LDA predicts that ordered CdS<sub>0.75</sub>Te<sub>0.25</sub> (space group Cm) has an E<sub>f</sub> of -0.56 eV atom⁻¹.
SevenNet-l3i5 (machine-learned potential) predicts that CaMgYZn (space group F-43m) has a lowest zone-center optical phonon frequency (negative if imaginary) of 80.19 cm-1.
GGA-PBEsol gives V6CoRh (space group Pm-3) an incompressibility of 233 GPa.
GGA-PBEsol gives a neutral C-site vacancy (site 3 of 6) in Ta<sub>4</sub>NbV<sub>3</sub>C<sub>8</sub> (space group Pmm2) (32-atom cell, from the pure elements) a defect formation energy of 0.14 eV.
HSE06 predicts that MgLaRhSi<sub>2</sub> (space group F222) has an atomic volume of 18.6 Å3/atom.
r²SCAN gives a substitutional Bi impurity at the Se site in MgTl<sub>2</sub>SiSe<sub>4</sub> (space group I-42m) (1 in 16) an a of 8.161 Å, a lattice parameter c of 6.588 Å, an average of the 2 shortest interatomic distances from the doping site of 2.808 Å and a relative variation of the volume per atom of 1.518 %.
GGA-PBEsol gives ordered CuHg<sub>2</sub>AlTe<sub>0.5</sub>Se<sub>3.5</sub> (space group Pm) an E<sub>f</sub> of -0.35 eV atom⁻¹.
r²SCAN gives CaMg<sub>5</sub>Cu<sub>2</sub> (space group Immm) an atomic volume of 21.5 Å3/atom.
mBEEF gives a neutral Sc vacancy (site 3 of 3) in YSc3In2N6 (space group C2) (36-atom cell, from the pure elements) (remark: doubtful: it includes the strain energy of another functional's geometry) a defect formation energy of 9.50 eV.
rev-vdW-DF2 predicts that a substitutional Zr impurity at the Sc site in Sc<sub>2</sub>NiAl<sub>8</sub> (space group P4/mmm) (1 in 8) (remark: doubtful: it includes the strain energy of another functional's geometry) has a substitution energy E<sub>sub</sub> of -0.04 eV.
HSE06 gives a substitutional O impurity at the N site (site 1 of 2) in Y<sub>5</sub>ZrN<sub>6</sub> (space group C2/m) (1 in 18) a substitution energy E<sub>sub</sub> of -2.48 eV.
PET-MAD-S 1.6 (machine-learned potential) predicts that Sc<sub>4</sub>Ga<sub>2</sub>AlBN<sub>8</sub> (space group P1) has an atomic volume of 10.8 Å3/atom.
HSE06 predicts that BaClBr (space group Pnma) has a theoretical largest energy gap near the Fermi level of 6.212 eV and a theoretical gap between the highest occupied and lowest unoccupied levels of 6.212 eV.
r²SCAN+SOC gives Ta<sub>3</sub>WMo<sub>2</sub> (space group P4/mmm) an E<sub>f</sub> of -0.17 eV atom⁻¹.
r²SCAN+rVV10 predicts that a substitutional Pt impurity at the B site in AgBC<sub>4</sub>N<sub>4</sub> (space group P-43m) (1 in 4) has a substitution energy E<sub>sub</sub> of 2.49 eV.
GGA-PBEsol gives the (010) surface of Y3Ni2Si2 (space group Immm) (4.1 Å film) a workfunction of 3.36 eV.
MVS predicts that TaSn<sub>2</sub>S<sub>3</sub>Te<sub>2</sub>Se (space group Cm) has a density of electronic states g(E) within roughly 0.4 eV on either side of the Fermi level of 0.301 states/eV per atom.
GGA-PBEsol predicts that the CuCoS<sub>2</sub>(11-20) surface (space group R-3m) (8.3 Å film) has a surface energy of 0.80 J m⁻².
r²SCAN+rVV10 predicts that a neutral W interstitial in NbWS2Se2 (space group P3m1) (48-atom cell, from the pure elements) has a defect formation energy of 5.30 eV.
r²SCAN gives a neutral B vacancy in Sc2Ir5B2Si (space group P4/mbm) (40-atom cell) a density of electronic states g(E) within roughly 0.4 eV on either side of the Fermi level of 0.241 states/eV per atom.
r²SCAN gives a neutral Si-site vacancy (site 2 of 3) in Si<sub>6</sub>CGe<sub>5</sub> (space group P1) (36-atom cell, from the pure elements) a defect formation energy of 2.74 eV.
HSE12s predicts that TaNb<sub>4</sub>Fe (space group C2/m) (remark: doubtful) has an atomic volume of 17.5 Å3/atom.
HSE06 gives the ordered PbSe<sub>0.5</sub>Te<sub>0.5</sub>(001) surface (space group I4<sub>1</sub>/amd) (9.4 Å film) a VBM depth below vacuum of 4.67 eV.
HISS predicts that the (11-20) surface of V3Ru4Zn (space group R-3m) (10.5 Å film) has a density of electronic states g(E) within roughly 0.2 eV on either side of the Fermi level of 0.323 states/eV per atom.
GGA-PBEsol predicts that a substitutional S impurity at the Se site (next to 2 Bi, 3 In and 1 La) in LaIn<sub>2</sub>BiSe<sub>4</sub> (space group P2/m) (1 in 16) has a theoretical gap between the highest occupied and lowest unoccupied levels of 0.000 eV.
LDA gives the NiIn<sub>2</sub>(010) surface (space group Fddd) (7.0 Å film) a density of electronic states g(E) within roughly 0.2 eV on either side of the Fermi level of 0.586 states/eV per atom.
r²SCAN+SOC gives TiNbCN (space group P-6m2) an E<sub>f</sub> of -1.16 eV atom⁻¹.
r²SCAN gives MgHf<sub>5</sub>Ir<sub>6</sub> (space group C2/m) an a of 8.352 Å, a cell parameter along the b axis of 13.10 Å and a lattice parameter c of 4.368 Å.
HLE17 predicts that a neutral O-site vacancy (next to 2 Ni and 1 Te) in NiTeO<sub>4</sub> (space group P-1) (36-atom cell) has a net μ<sub>spin</sub> per cell of 2.002 μ_B and a largest atomic spin magnetic moment of 1.603 μ_B.
r²SCAN predicts that the TiW<sub>4</sub>(110) surface (space group I4/m) (19.9 Å film) has a workfunction of 4.07 eV.
HSE06 gives the (110) surface of CdF2 (space group P42/mnm) (18.1 Å film) a theoretical band gap of 4.41 eV. Experimentally, bulk CdF2 (cubic fluorite, Fm-3m) has a band gap of 8.0 eV.
MS0 predicts that a substitutional Pd impurity at the Cu site (13-fold site) in Ni<sub>2</sub>Cu<sub>7</sub> (space group P-62m) (14.3% Pd) has a density of electronic states g(E) within roughly 0.4 eV on either side of the Fermi level of 0.701 states/eV per atom.